Within DFT (r2SCAN), the (110) facet of Zr8Sn [I4/mmm, No. 139] (top layer 3 Zr, then 3 Zr) is found to have a workfunction of 3.96 eV. Within DFT (r2SCAN), the (001) facet of Fe2AuAl3 [P4/mmm, No. 123] (top layer a half-occupied layer of Au, then Al) is found to have a workfunction of 4.84 eV. The (0001) facet of HoNiAl [P-62m, No. 189] (top layer Ni2Al3, then Ho3Ni) was studied in DFT (r2SCAN), where its workfunction equals 4.36 eV. Within DFT (r2SCAN), the (01-12) facet of Mg2Ni3Si Laves phase (top layer NiSi, then Mg) is found to have a workfunction of 4.59 eV.